First-principles data

[r2SCAN+rVV10] amorphous SiO₂ surface model (OH coverage = 4.1 nm⁻²), band of the antisymmetric C-H stretch of CH3 bonded to O (2 modes per cell) at the reacting site after the step O-H* + SiMe3(OMe) → O-SiMe2(OMe)* + CH4, cell covering 1.5 square nanometres (remark: not checked against measurements; one small patch, and a learned potential made the glass; the product may have lower forms): IR intensity per cell with the field normal to the surface = 8.1 km/mol